Within r2SCAN+rVV10, a neutral Hf interstitial in Hf5Ga2N3 (space group R-3m) (40-atom host supercell) is found to have a density of states N(E) averaged over approximately E_F ± 0.4 eV of 0.355 states/eV per atom.
Within HSE12s, an In substitutional on Al in Ag4Zn2Al (space group Cmmm) (1 in every 4 substituted) (remark: doubtful) is found to have a density of states N(E) averaged over approximately E_F ± 0.4 eV of 0.242 states/eV per atom.
Within HSE06, a Hg substitutional on Cd in YbCdGe (space group P31m) (1 in every 9 substituted) (remark: doubtful) is found to have a density of states N(E) averaged over approximately E_F ± 0.4 eV of 0.114 states/eV per atom.
Pb substituting for Al (site 1 of 2) in Ni9Al3C (space group P4/mmm) (16.7% Pb) was studied in vdW-DF-cx (remark: doubtful: the average over energy may be far from the value at the Fermi level itself, and can even change the other way), where its density of states N(E) averaged over approximately E_F ± 0.4 eV equals 0.598 states/eV per atom.
Within HSE06, GdFe5 (space group P6/mmm) is found to have a density of states N(E) averaged over approximately E_F ± 0.4 eV of 0.457 states/eV per atom, a spin polarization near E_F of -53.32 % and a maximum local spin moment of 7.588 Bohr magnetons.
A Sn substitutional on In (4-fold site) in Sr2Pd2In3 (space group C2/m) (1 in every 12 substituted) was studied in r2SCAN, where its density of states N(E) averaged over approximately E_F ± 0.4 eV equals 0.469 states/eV per atom.
Within HSEsol, a Pd substitutional on Pt in half-Heusler YbPtBi (1 in every 16 substituted) is found to have a density of states N(E) averaged over approximately E_F ± 0.4 eV of 1.197 states/eV per atom.
A neutral Cr-on-Ti antisite (site 2 of 2) in Ti4VCrN6 (space group C2/m) (24-atom cell) was studied in MVS, where its density of states N(E) averaged over approximately E_F ± 0.4 eV equals 0.452 states/eV per atom, its spin polarization near E_F equals 16.73 %, its total spin magnetic moment of the cell equals 9.837 Bohr magnetons and its maximum local spin moment equals 2.698 Bohr magnetons.
Within HSE06, a neutral Au vacancy (site 3 of 7) in Pd3Au13 (space group Amm2) (32-atom cell) is found to have a density of states N(E) averaged over approximately E_F ± 0.4 eV of 0.237 states/eV per atom.
A neutral W vacancy in W4Mo (space group I4/m) (25-atom cell) was studied in HLE17, where its density of states N(E) averaged over approximately E_F ± 0.4 eV equals 0.596 states/eV per atom.
Within HSE06, a Pd substitutional on Ti in CaTi2O4 (space group Cmcm) (1 in every 12 substituted) (remark: doubtful: the cell isn't fully relaxed) is found to have a density of states N(E) averaged over approximately E_F ± 0.4 eV of 0.093 states/eV per atom.
Within PBEsol, Ti2SiGe3 (space group Pm) (remark: doubtful: the average over energy may be far from the value at the Fermi level itself, and can even change the other way) is found to have a density of states N(E) averaged over approximately E_F ± 0.4 eV of 0.345 states/eV per atom.
Within optB88-vdW, an Ag substitutional on Mg in BaCa2Mg2Sn2 (space group R-3m) (1 in every 8 substituted) is found to have a density of states N(E) averaged over approximately E_F ± 0.4 eV of 0.229 states/eV per atom.
A K substitutional on Cs in Cs2TcF6 (space group P-3m1) (25% K substitution) was studied in PBEsol, where its density of states N(E) averaged over approximately E_F ± 0.4 eV equals 0.931 states/eV per atom.
A Ge substitutional on Si (next to 3 Mo and 3 Ti) in Ti5MoC4Si2 (space group P3m1) (1 in every 8 substituted) was studied in r2SCAN, where its density of states N(E) averaged over approximately E_F ± 0.4 eV equals 0.305 states/eV per atom.
Within PBEsol, a neutral Ag-on-In antisite in SrAgIn2 (space group Cmcm) (32-atom cell) is found to have a density of states N(E) averaged over approximately E_F ± 0.4 eV of 0.411 states/eV per atom.
Within HSE06, a neutral vacancy on the U sublattice in Li2UN2 (space group P-3m1) (30-atom host supercell) is found to have a density of states N(E) averaged over approximately E_F ± 0.4 eV of 0.129 states/eV per atom, a spin polarization near E_F of 93.88 %, a total spin magnetic moment of the cell of 6 Bohr magnetons and a maximum local spin moment of 1.565 Bohr magnetons.
Within BEEF-vdW, In6Al2N5P3 (space group P1) is found to have a density of states N(E) averaged over approximately E_F ± 0.4 eV of 0.035 states/eV per atom.
A neutral Mo antisite on the Pd site in Hf3Mo2Pd (space group Cmmm) (24-atom host supercell) was studied in HSEsol, where its density of states N(E) averaged over approximately E_F ± 0.4 eV equals 0.888 states/eV per atom.
Yb3Co (space group Pnma) was studied in PBEsol, where its density of states N(E) averaged over approximately E_F ± 0.4 eV equals 8.780 states/eV per atom.
Pb substituting for Mo (14-fold site) in Mo4Cr3 (space group Cmmm) (1 in 16) was studied in r2SCAN, where its density of states N(E) averaged over approximately E_F ± 0.4 eV equals 0.873 states/eV per atom.
Within r2SCAN, a neutral H interstitial in MoCoNi2 (space group I4/mmm) (36-atom cell) is found to have a density of states N(E) averaged over approximately E_F ± 0.4 eV of 0.981 states/eV per atom.
A neutral Nb antisite on the Ti site in TiTaNb2N4 (space group P4mm) (32-atom host supercell) was studied in optB88-vdW, where its density of states N(E) averaged over approximately E_F ± 0.4 eV equals 0.446 states/eV per atom.
A neutral vacancy on the Pt sublattice (5-fold site) in Sr2Pt3Ga4Sn (space group P-4m2) (30-atom host supercell) was studied in PBEsol, where its density of states N(E) averaged over approximately E_F ± 0.4 eV equals 0.456 states/eV per atom.